Calculated properties

1. monoclinic TaNbAs$_{2}$Se$_{2}$ [#15]: LDA density of electronic states g(E) within roughly 0.4 eV on either side of the Fermi level 0.601 states/eV per atom
2. trigonal ZrTaSeTe$_{3}$ [#156]: r²SCAN+D3(BJ) density of electronic states g(E) within roughly 0.4 eV on either side of the Fermi level 0.407 states/eV per atom
3. tetragonal ScPd$_{2}$Ag [#123], Cu on the Ag site, site fraction 1/8: r²SCAN density of electronic states g(E) within roughly 0.4 eV on either side of the Fermi level 0.472 states/eV per atom
4. Hf3Zn3N [Fd-3m], Ag substituting for Zn (6-fold site), 1 in 12: HSE density of electronic states g(E) within roughly 0.4 eV on either side of the Fermi level 0.498 states/eV per atom
5. Sc6Ga2O [Fm-3m]: WC density of electronic states g(E) within roughly 0.4 eV on either side of the Fermi level 0.973 states/eV per atom
6. rhombohedral Co$_{3}$TeO$_{6}$ [#146], Li on the Co site (site 3 of 3), site fraction 1/12: GGA-PBEsol (remark: not the ground state) density of electronic states g(E) within roughly 0.4 eV on either side of the Fermi level 0.827 states/eV per atom
7. cubic Mg$_{2}$RhAu [#225], Mn on the Rh site, site fraction 1/8: r²SCAN density of electronic states g(E) within roughly 0.4 eV on either side of the Fermi level 0.366 states/eV per atom, spin polarization near the Fermi level 3.64 %, total spin magnetic moment of the cell 4.326 μ_B, max. atomic spin moment m$_{s}$ 4.265 μ_B
8. tetragonal BaCoSi [#129]: AM05 density of electronic states g(E) within roughly 0.4 eV on either side of the Fermi level 0.730 states/eV per atom, max. atomic spin moment m$_{s}$ 0.001 μ_B
9. Cu3Au-type TiPt$_{3}$, In on the Pt site, 8.33% In-doped: HSE density of electronic states g(E) within roughly 0.4 eV on either side of the Fermi level 0.686 states/eV per atom
10. trigonal Ti$_{3}$Ta$_{4}$NbC$_{4}$ [#156], Zr on the Nb site, site fraction 1/4: r²SCAN+SOC density of electronic states g(E) within roughly 0.4 eV on either side of the Fermi level 0.621 states/eV per atom
11. orthorhombic Zr$_{2}$Ni$_{2}$GeSb [#43], Ta on the Zr site, site fraction 1/8: optB88-vdW density of electronic states g(E) within roughly 0.4 eV on either side of the Fermi level 0.477 states/eV per atom
12. tetragonal Co$_{6}$HfZr$_{2}$Si$_{6}$ [#139], Bi on the Si site (site 1 of 3), 4.17% Bi-doped: r²SCAN density of electronic states g(E) within roughly 0.4 eV on either side of the Fermi level 0.517 states/eV per atom